When tetragonal germanium dioxide (+1% uniaxial strain along [001]) is calculated with DFT-LDA, the lowest optical phonon frequency at Γ (imaginary shown as negative) is 148.1 cm-1.
We ran DFT (r2SCAN) on LaPd2As2 [P4/mmm] and found that its lowest optical phonon frequency at Γ (imaginary shown as negative) is 75.07 cm-1.
We ran PET-MAD-S 1.6 (machine-learned potential) on HfZrC2 [R-3m] and found that its lowest optical phonon frequency at Γ (imaginary shown as negative) is 137.7 cm-1.
When a two-dimensional (2D) nanosheet of zirconium disulfide (-1.5% biaxial strain in its plane) is calculated with DFT-LDA, the lowest optical phonon frequency at Γ (imaginary shown as negative) is 161.3 cm-1.
When CSi3 [P3m1] (+1% uniaxial strain along [0001], other dimensions held) is calculated with GFN1-xTB (tight binding), the lowest optical phonon frequency at Γ (imaginary shown as negative) is 131.5 cm-1.
We ran DFT (PBEsol) on lithium indium oxide [R-3m] (-1.5% uniaxial strain along [0001]) and found that its lowest optical phonon frequency at Γ (imaginary shown as negative) is 129.5 cm-1.
When In3GaSe4 [I-42m] (-0.5% biaxial strain in the (001) plane) is calculated with DFT-LDA, the lowest optical phonon frequency at Γ (imaginary shown as negative) is -34.30 cm-1.
When HfTiCl8 [P2] is calculated with PET-MAD-S 1.6+D3(BJ) (machine-learned potential), the lowest optical phonon frequency at Γ (imaginary shown as negative) is 43.51 cm-1.
When Be [P63/mmc] (+1.6% biaxial strain in the (0001) plane) is calculated with optB86b-vdW, the lowest optical phonon frequency at Γ (imaginary shown as negative) is 458.2 cm-1.
When CdZnSSe [Pmm2] (+0.8% uniaxial strain along [001]) is calculated with PET-MAD-S 1.6 (machine-learned potential), the lowest optical phonon frequency at Γ (imaginary shown as negative) is 62.24 cm-1.
We ran MACE-MPA-0 (machine-learned potential) on Si2TeO3 [C2] and found that its lowest optical phonon frequency at Γ (imaginary shown as negative) is 56.97 cm-1.
We ran SevenNet-l3i5 (machine-learned potential) on Co4AlGe [P-6m2] and found that its lowest optical phonon frequency at Γ (imaginary shown as negative) is -107.7 cm-1.
We ran vdW-DF-cx on SnSi5 [Imm2] (-3% biaxial strain in the (001) plane) and found that its lowest optical phonon frequency at Γ (imaginary shown as negative) is 72.35 cm-1.
When palladium sulfide [P4_2/mmc] is calculated with PET-OMat-S (machine-learned potential), the lowest optical phonon frequency at Γ (imaginary shown as negative) is 114.3 cm-1.
We ran GFN1-xTB (tight binding) on Al6NAs5 [P3m1] and found that its lowest optical phonon frequency at Γ (imaginary shown as negative) is 27.33 cm-1.
We ran DFT (PBEsol) on xenotime-type scandium phosphate (-0.75% uniaxial strain along [110]) and found that its lowest optical phonon frequency at Γ (imaginary shown as negative) is 118.4 cm-1, its ⟨ε_∞⟩ is 3.844 and its n_∞ (orientational average) is 1.961.